- δ-ZnCl2(100), reaction ZnI* + Cl* + HI(g) → ZnI2* + HCl(g) at a top Zn atom (originally bonded to 4 Cl), 1.82 nm² cell: rev-vdW-DF2//r2SCAN+rVV10 (remark: not checked against measurements) reaction energy ΔE for taking up the ligand -0.17 eV
- the reaction OH* → H* + O* on Ir(211) precovered with 9.1 O per nm², 1.09 nm² cell: r2SCAN+rVV10//rev-vdW-DF2 (remark: the same calculation in rev-vdW-DF2 missed its lab check on clean surfaces' barriers; the layer has a lower arrangement that the search missed; the layer rearranges into a higher form than its reference, and a lower one may exist; the search may have missed a lower arrangement of the layer) transition-state energy relative to that on the clean surface, both referenced to the gas phase 1.17 eV